At the r2SCAN+rVV10+SOC level, Ca₅AuSi₂ [Fmmm] shows a density of electronic states g(E) within roughly 0.4 eV on either side of the Fermi level of 0.541 states/eV per atom.
According to HSE12, Mo₂Ru₄CuAl [R3̄m] has a density of electronic states g(E) within roughly 0.4 eV on either side of the Fermi level of 0.092 states/eV per atom.
According to BEEF-vdW, a neutral N self-interstitial in Zr₄NbCN₄ [Cm] (30-atom supercell) has a density of electronic states g(E) within roughly 0.4 eV on either side of the Fermi level of 0.323 states/eV per atom.
At the GGA-PBEsol level, PtPd₂Ni₅Si₄ [Pm] shows a density of electronic states g(E) within roughly 0.4 eV on either side of the Fermi level of 0.286 states/eV per atom.
At the r²SCAN level, a neutral Cu vacancy (next to 8 Cu and 4 Pd) in RhPdCu₆ [P4/mmm] (32-atom supercell) shows a density of electronic states g(E) within roughly 0.4 eV on either side of the Fermi level of 0.648 states/eV per atom.
At the TM level, a Zr-for-Ta substitution in L12 TaIr₃ [Pm3̄m] (1-in-8 replacement) shows a density of electronic states g(E) within roughly 0.4 eV on either side of the Fermi level of 0.423 states/eV per atom.
According to DFT-LDA, a neutral Ti vacancy in TiTaCr₄ [F4̄3m] (24-atom supercell) has a density of electronic states g(E) within roughly 0.4 eV on either side of the Fermi level of 0.850 states/eV per atom.
According to HSE, a Hf-for-Y substitution (15-fold site) in Y₅As₃ [P6₃/mcm] (1-in-20 replacement) has a density of electronic states g(E) within roughly 0.4 eV on either side of the Fermi level of 0.542 states/eV per atom.
According to r2SCAN+rVV10, a Tl-for-Al substitution in Fe₂Al₃Si [Fd3̄m] (1-in-12 replacement) has a density of electronic states g(E) within roughly 0.4 eV on either side of the Fermi level of 0.536 states/eV per atom.
According to HSE, neutral C at an interstitial site in Ti₃Pd₅ [Ibam] (32-atom supercell) has a density of electronic states g(E) within roughly 0.4 eV on either side of the Fermi level of 0.469 states/eV per atom.
At the HSE level, a neutral Ge vacancy (site 3 of 3) in ordered Sn₀.₅Ge₀.₅ [P1̄] (24-atom supercell) shows a density of electronic states g(E) within roughly 0.4 eV on either side of the Fermi level of 0.141 states/eV per atom.
According to r2SCAN+SOC, ordered WGe₀.₂Si₁.₈ [I4mm] has a density of electronic states g(E) within roughly 0.4 eV on either side of the Fermi level of 0.112 states/eV per atom.
According to LDA (VWN), Mo₂V₃Co [R3̄m] has a density of electronic states g(E) within roughly 0.4 eV on either side of the Fermi level of 1.336 states/eV per atom.
At the HSE level, ordered In₀.₁₂₅Ga₀.₈₇₅ [I4/mmm] shows a density of electronic states g(E) within roughly 0.4 eV on either side of the Fermi level of 0.361 states/eV per atom.
At the HSE level, neutral Y on the Au site (next to 3 Au, 5 Ga and 2 Y) in YAu₃Ga₂ [P1̄] (24-atom supercell) shows a density of electronic states g(E) within roughly 0.4 eV on either side of the Fermi level of 0.312 states/eV per atom.
According to HSE, Ti₄Al₅ [I4/mmm] has a density of electronic states g(E) within roughly 0.4 eV on either side of the Fermi level of 0.573 states/eV per atom.